First-principles data

HSE gives CsHgCl (P4/nmm) a heat of formation of -1.32 eV atom⁻¹.
GGA-PBEsol predicts that Sc2TcZn (Fm-3m) has a magnetic moment per atom of 0.00 μB/atom.
r2SCAN+rVV10 gives WTe2 (Pmn2_1) an atomic volume of 26.3 Å³ per atom.
a calculation of effective masses (r2SCAN on HSE06's structure, without spin-orbit coupling) gives Mg3TeO6 (R3) a minimum eigenvalue of the hole effective-mass tensor of 6.88 m0, a largest principal effective mass of holes of 7.62 m0, a vertical energy spacing from the valence band edge to the next band below of 0.15 eV, a closest approach in energy of the next band to the lowest conduction band in the vicinity of the CBM of 4.40 eV and a smallest energy separation to the next band among states near the valence band maximum of 0.00 eV.